Simulation summary

α-quartz SiO2(0001) with 9.7 geminal silanols per nm², after 6.3 exchanges per nm² of OH for Cl, one impact of a neutral 50 eV Ar atom, incident along the normal, on a line that passes 1.52 Å from Cl 0.7 Å above the top and 1.33 Å from O 2.2 Å below the top, slab at 0 K by r²SCAN molecular dynamics (remark: not checked against measurements; one trajectory, not a mean) -> relaxed final depth of the retained Ar beneath the highest host atom (above = negative) 5.5 Å, distance from the Ar that stays to the nearest O atom (after relaxing) 2.45 Å, number of ruptured slab bonds left unhealed between the remaining atoms after relaxation 0.00